Compound & Symmetry & Case & experiment & Functional & Remark & Result \\
\hline
cubic BaSnO3 & Pm-3m & - & bulk modulus 146 GPa (cubic, ceramic) & r²SCAN & - & K0 154 GPa \\
Y2Sc5N7 & R-3m & -0.75% biaxial strain in the (0001) plane & - & PET-OMAD-S (machine-learned potential) & - & V/N 11.9 Å³/atom \\
Nb3SnSe2S6 & - & freestanding sheet & - & PBE & doubtful & density of states within about 0.2 eV of the Fermi energy 0.398 states/eV per atom \\
tetragonal VWO5 & I4mm, No. 107 & on the lattice of SnWO5 & - & r²SCAN & - & density of states within about 0.2 eV of the Fermi energy 0.323 states/eV per atom; spin polarisation near the Fermi level 99.93 %; largest single-site spin moment (m_max) 1.035 μ_B \\
cubic HfIn3N4 & Pm-3m, No. 221 & on the lattice of HfSc3N4 & - & PBE & - & density of states within about 0.2 eV of the Fermi energy 0.250 states/eV per atom \\
NiSe & R3m & - & - & rev-vdW-DF2 & - & density of states within about 0.2 eV of the Fermi energy 0.548 states/eV per atom \\
GaBNP & P3m1 & - & - & LDA & - & V/N 12.8 Å³/atom \\
tetragonal GeBiSbTe4 & I-4m2, No. 119 & - & - & LDA & doubtful: it includes the strain energy of another functional's geometry & formation enthalpy 0.02 eV/atom \\
orthorhombic OsAs2 & Pnnm, No. 58 & on the lattice of FeAs2 & - & r²SCAN & - & Debye temperature derived from elastic moduli 494.2 K \\
L12 TaCo3 & Pm-3m & at 5 GPa & - & LDA & doubtful: it includes the strain energy of another functional's geometry & enthalpy relative to the R-3m phase 5.19 meV/atom \\
trigonal Al3SbAs2 & P3m1, No. 156 & -3% biaxial strain in the (0001) plane & - & PBEsol+D3 & doubtful: the gap is so narrow that the bands may be inverted & directional harmonic mean hole mass ⟨1/mh*⟩⁻¹ 0.243 m_0 \\
trigonal MgBeO2 & P3m1, No. 156 & +1.5% uniaxial strain along [1-100] & - & LDA & - & V/N 9.2 Å³/atom \\